Simulation summary

Calculations on orthorhombic Sr₃In₁₁ in Immm (r2SCAN structure, axes a < b < c) with r2SCAN + Boltzmann transport with a constant relaxation time (remark: this method missed its lab check on Hall coefficients for a constant mean free path; a component's sign depends on the scattering that is assumed) yield an ordinary Hall effect (OHE) coefficient in a weak a-axis magnetic field at 295 K (negative for electrons) of 5.09 ×10⁻¹⁰ m³/C, a low-field ordinary Hall constant at 295 K for a field applied along the b direction (positive if hole-like) of 6.25 ×10⁻¹⁰ m³/C, a low-field ordinary Hall coefficient RH at 295 K for B ∥ c of 1.84 ×10⁻¹⁰ m³/C and a 295 K ordinary Hall coeff. (low field, avg. over directions, − for electrons, + for holes) of 4.39 ×10⁻¹⁰ m³/C.